[hybrid DFT (HSE06)] m-HfO₂, Si-N pair (Si(Hf)–Nᵢ), charge +2, spin 1/2, about C1 symmetry, nucleus: Hf with 7 O at 2.01 to 2.31 Å, 3.18 Å from the atom with the most spin (remark: the isotropic part lacks core polarization): hafnium-177 hyperfine interaction tensor eigenvalue closest to zero = 18.5 MHz, ¹⁷⁷Hf principal hyperfine coupling constant (middle by magnitude) = 18.9 MHz, hafnium-177 hyperfine interaction tensor eigenvalue farthest from zero = 27.0 MHz